compound, space group, system, functional, workfunction [eV]
AlCo₂W, #123, "(110) surface plane, film thickness 5.7 Å", PBEsol, 4.8
Rh4Co, R-3m, "(11-20) surface, 7.9 Å film", LDA, 4.8
AlYMg, -, "(10-10) thin film, around 9 angstroms thick, outermost yttrium swapped out for lanthanum", PBEsol, 3.0
Zr8Au, I4/mmm, "(100) surface, 9.6 Å film", BEEF-vdW, 3.6
CuAuPt₄, #123, "(110) surface plane, film thickness 3.9 Å", HSE06, 5.6
Pd₂NbZr₃, -, "(110) thin film, film thickness ~10 Å, {110}-oriented with respect to the parent cubic axes, Pt in place of the outermost Pd", PBEsol, 4.0
PdY₂Se, #166, "(11-20) surface plane, film thickness 5.9 Å", TM, 3.2
In3Ga2Sn2, C2/m, "(100) surface, 10.2 Å film", r2SCAN, 4.0
RhSb, -, "(001) film, about 10 Å thick, with As for the outermost Sb", HISS, 5.1
CuAuBa₂, #38, "(010) surface plane, film thickness 9.1 Å", HSE03, 2.7
TaBa₂As₃, #63, "(100) surface plane, film thickness 19.2 Å", PBEsol, 2.3
GaNiSc₂, #123, "(110) surface plane, film thickness 9.1 Å", HISS, 3.7